{"compound": "bare β-Mo2N(001) versus amorphous SiO2 with 4.1 OH per nm²", "system": "initial uptake of HfCl4 with no inhibitor, precursor at 10 Pa", "method": "transition-state theory on r2SCAN+rVV10 (no better than guessing on published processes)", "remark": "this method missed its lab check on sticking probabilities; first steps on ideal surfaces, not a film's selectivity; one patch of a glass that a learned potential made; the slab has a lower form; this approach missed its lab check on selectivity; uptake on Mo2N(001) may be too high", "log10 of the uptake rate on Mo2N(001) over that on SiO2 at 150 °C": 0.0, "log10 of the uptake rate on Mo2N(001) over that on SiO2 at 250 °C": 0.0, "log10 of the uptake rate on Mo2N(001) over that on SiO2 at 350 °C": 0.0}